monoclinic Se7S2 [C2] was studied in the study of doping limits (r2SCAN+rVV10, against HSE06's band edges), where its p-type dopability limit above the valence band edge equals -0.56 eV. InGaTeSe [Pnma] was studied in the study of doping limits (r2SCAN+rVV10, against HSE06's band edges), where its p-type dopability limit above the valence band edge equals -0.73 eV and its n-type doping limit below the conduction band minimum equals -0.20 eV. Within the study of doping limits (r2SCAN+rVV10, against HSE06's band edges), trigonal Y4As2Se3 [P-3m1] is found to have a p-type dopability limit above the valence band edge of 1.15 eV and an n-type doping limit below the conduction band minimum of 0.54 eV. Within the study of doping limits (r2SCAN+rVV10, against HSE06's band edges), tetragonal ordered Cd0.5Zn0.5S [I-42d] is found to have a p-type dopability limit above the valence band edge of -0.18 eV, an n-type doping limit below the conduction band minimum of -0.35 eV and a larger of the doping-limit offsets EC − E_lim(n) and E_lim(p) − EV of -0.18 eV. Within the study of doping limits (r2SCAN, against HSE06's band edges), orthorhombic SiN [Pbca] is found to have a p-type dopability limit above the valence band edge of -1.55 eV and an n-type doping limit below the conduction band minimum of -0.29 eV. Within the study of doping limits (r2SCAN, against HSE06's band edges), InAlS2 [C2/c] is found to have a p-type dopability limit above the valence band edge of 0.99 eV. Within the study of doping limits (r2SCAN, against HSE06's band edges), orthorhombic zinc beryllium selenide (ZnBeSe2) [Pmc21] is found to have a p-type dopability limit above the valence band edge of -0.76 eV and an n-type doping limit below the conduction band minimum of 0.93 eV. Within the study of doping limits (r2SCAN, against HSE06's band edges), Sr3PbO4 [R3m] is found to have a p-type dopability limit above the valence band edge of -0.90 eV and an n-type doping limit below the conduction band minimum of 2.00 eV.